Computed values

a single W adatom on Ta(110) with W in a quarter of its top layer by r2SCAN+rVV10 (remark: the added element's arrangement is assumed) -> nearest Ta neighbor distance in the transition-state geometry of the most favorable hop 2.42 angstrom, height above the topmost atom of the clean surface at the saddle point of the lowest-barrier hop 1.81 angstrom, Bader charge at the transition state for the most favourable hop -0.49 e, Hirshfeld spin moment (absolute value) of the diffusing adatom at the top of the lowest hopping barrier 0.42 μB